When AlCoRuNb in P4mm (biaxial ε∥ = -0.8%, (001) plane) is calculated with SevenNet-0 (machine-learned potential) (remark: doubtful: it relaxed to a cell whose proportions differ from the given one's by over 8%), the lowest optical phonon at the zone centre (negative if imaginary) is 89.21 cm⁻¹.
We ran DFT (LDA) on AlBNSb in P-6m2 (on the lattice of AlBNAs) and found that its lowest optical phonon at the zone centre (negative if imaginary) is -365.0 cm⁻¹.